We ran MACE-MPA-0 (machine-learned potential) on Co3CuAl4 [P4/mmm] and found that its lowest Γ-point phonon frequency excluding acoustic modes (imaginary reported as negative) is 108.5 1/cm.